First-principles data

In5Ga3As5Sb3 (R3m), +2.4% biaxial strain in the (0001) plane by DFT (PBEsol) → E_strained − E_unstrained 9.935 meV per atom, average in-plane stress (tensile positive) 2.283 GPa
Zn2MnO3 (P-3m1) by PET-OMat-S (machine-learned potential) → bulk modulus B_0 158 GPa
GeIBr2 (C2/m) by CAM-B3LYP → calculated band-gap energy 5.90 eV
NbSI2 (C2) by HSE06+D3 → mean atomic volume 31.8 Å³/atom